Calculated properties

Within HSE, neutral Mn_i in tetragonal cesium lithium manganese telluride (CsLiMnTe2) (I-4m2) (supercell of 45 atoms) (remark: not the ground state) is found to have a computed max. energy gap near EF of 1.232 eV, a net μ_spin per cell of 48 μ_B and a highest spin moment of any atom of 4.623 μ_B.